{"formula": "Ga₅P₂As₃", "sg": "#44", "case": "(100) facet, 7.9 Å film", "xc": "GGA-PBEsol", "electron affinity [eV]": 4.12}